{"formula": "ordered Ta0.5Nb0.5Ru2Rh", "sg": "No. 123", "xc": "LDA", "enthalpy of formation [eV atom⁻¹]": -0.3}